First-principles data

cubic hafnium monocarbide (#225), iridium diffusion by exchange with a vacancy, on Hf's site, paired with a vacancy of Hf by optB86b-vdW on r2SCAN geometries (remark: not checked against measurements) => binding energy of the solute–vacancy pair (positive values mean binding) 1.34 eV
a-InZnO (In:Zn = 1:1), O atom (neighbours Zn at 1.87 Å (which has 2 O), Zn at 1.92 Å (4 O), In at 2.11 Å (6 O); 3.26 Å from the defect) at an O vacancy holding one H (charge 0; as H on metal; the missing O was bonded to 1 In and 2 Zn; nearest metals Zn at 1.8 Å, Zn at 1.9 Å, In at 2.7 Å, Zn at 3.2 Å and Zn at 3.7 Å) by LAK on r2SCAN geometries (remark: not checked against measurements; a learned potential made the glass; this form is never the stable one in HSE06) => A_iso(¹⁷O) -21.5 MHz, smallest-magnitude principal value of the ¹⁷O hyperfine tensor -13.5 MHz, intermediate-magnitude principal value of the ¹⁷O hyperfine tensor -13.5 MHz, oxygen-17 principal hyperfine parameter A of largest magnitude -37.5 MHz
tetragonal ordered In₀.₅Al₀.₅P (#115), F_P defect by G0W0 from r2SCAN + r2SCAN relaxation energies (remark: not converged with the cell's size; not checked against measurements) => transition level ε(+2/0) measured from the VBM 0.72 eV
beta-Si3N4 (P63/m), Hf on Si's site next to Mg on Si's site, charge -1, spin 1/2, about Cs symmetry, nucleus: Si with 4 N at 1.69 to 1.72 Å, 1.69 Å from the atom with the most spin by PBEsol on HSE06 geometries => local spin population from Voronoi analysis 0.010 electrons